Simulation summary

crystal & symmetry & system & functional & remark & result \\
\hline
BaIrLa$_2$ & R$\bar{3}$m & under biaxial strain of -0.5% in the (0001) plane & AM05 & doubtful & mean Fermi velocity 2.937 10⁵ m/s \\
MgCdHg4S6 & Cm & -0.8% uniaxial strain along [100] & PET-OMat-S (machine-learned potential) & - & volume 26.1 Å³ per atom \\
CdGa$_2$GeO$_5$ & P3m1 & - & TASK & - & mean electron effective mass 0.32 electron masses \\
Nb$_5$Pd$_2$ & I4/mmm & - & GGA-PBEsol & - & calculated band gap 0.00 eV \\